Calculated properties

crystal, space group, method, small-sphere absorption in water over the 400–700 nm range [μm²/μm³], small-sphere absorption in water over the 700–1350 nm range [μm²/μm³]
In2 Mg1 Rh2, #127, r2SCAN, 18, 7.0
Ni1 Sc1 Si1, #62, r2SCAN, 15, 6.7
Al6 Ga2 Zr1, #12, r2SCAN, 6.5, 2.5
La8 Pt1 Zn2, #12, r2SCAN, 17, 3.6